DFT results

ordered CaAl₁.₅Ga₂.₅ (C222) | MS-PBEl (remark: doubtful: it includes the strain energy of another functional's geometry) | energy of mixing from CaAl4 and CaGa4 in the I4/mmm structure: -37.94 meV/atom
Ca2AlGa7 (C222) | DFT (LDA) (remark: doubtful: it includes the strain energy of another functional's geometry) | energy of mixing from CaAl4 and CaGa4 in the I4/mmm structure: -15.63 meV/atom